Computed values

With PBE, we obtain for ZnHgMg2Te4 in C2 a cell parameter a of 9.134 Å, a unit-cell parameter b of 12.93 Å, a lattice parameter c of 6.459 Å, a volumetric mass density of 5.079 g/cc, an average nearest-neighbour interatomic distance of 2.745 Å and a mean interatomic distance between magnesium and its 4 nearest neighbouring atoms of 2.816 Å. Calculations on a neutral Nb interstitial in SnHfNb2S8 in P3m1 (48-atom cell) with rev-vdW-DF2 yield a density of states N(E) averaged over approximately EF ± 0.4 eV of 0.361 states/eV per atom. Calculations on cesium hexafluorogermanate(110) surface in Fm-3m (thickness t = 6.5 Å) with PET-MAD-S 1.6 (machine-learned potential) yield a γ_surf of 0.19 J m⁻². With PBE, we obtain for a neutral Li-on-P antisite defect in Fe2Li2PAs in P4mm (supercell of 24 atoms) a density of states N(E) averaged over approximately EF ± 0.4 eV of 0.493 states/eV per atom, a spin polarization near the Fermi level of -23.20 %, a net magnetic moment of the simulation cell (spin only) of 6.004 Bohr magnetons and a largest on-site spin moment of 1.884 Bohr magnetons. Calculations on Cd3ZnMg2O6 in Cm with PBEsol yield a hole effective mass (harmonic mean over directions) of 0.536 m₀ and a formation energy referenced to the Cm phases of MgZn2O3 and MgCd2O3 of 10.07 meV atom⁻¹. With r2SCAN, we obtain for a neutral O vacancy (next to 1 Hf, 1 Nb and 1 Ti) in TiHf2NbO8 in C2/m (36-atom cell) a density of states N(E) averaged over approximately EF ± 0.4 eV of 0.237 states/eV per atom. With CHGNet 0.3.0 (machine-learned potential), we obtain for SnSiO4(100) surface in Pmn21 (thickness t = 8.9 Å) a γ_surf of 0.74 J m⁻². Calculations on PtZrS2Se2 in Pm with r2SCAN+rVV10 (remark: doubtful) yield an average electron effective mass of 0.54 m₀. With LDA, we obtain for W2SSe3 in C2/m a computed minimum direct band gap of 1.344 eV. Calculations on an atomically thin sheet of bismuth trisulfide in R-3m (1L nanosheet) with PBE+D3(BJ) yield a cleavage energy of 0.35 J m⁻². With PBEsol, we obtain for SnSiGe4N8 in C2/m an orientationally averaged electronic relative permittivity εr,∞ of 6.923. With PBEsol, we obtain for P substituting for O (site 1 of 3) in a sheet of MoO3 (16.7% P) (remark: doubtful) a workfunction of 7.23 eV. With HSE06@PBE, we obtain for the (110) surface of zinc-blende BeS in F-43m (5.2 Å film) an ionization potential (IP) of 7.21 eV. With r2SCAN, we obtain for WSiC2 in P63mc a density of states N(E) averaged over approximately EF ± 0.4 eV of 0.356 states/eV per atom. With PBEsol, we obtain for stannum indium sulfide in R3m a computed largest gap near EF of 0.384 eV and a computed HOMO-LUMO energy gap ΔEHL of 0.384 eV. Experimentally, In4SnS8 (cubic, Fd-3m) has an optical gap of 2.08 eV (powder, 298 K, diffuse reflectance Tauc plot). With PBEsol, we obtain for a neutral Ni vacancy in β-nickel monoaluminide (supercell of 32 atoms) an average outward displacement of the defect's nearest neighbors of -0.046 Å and a maximum change in position of a host atom of 0.046 Å.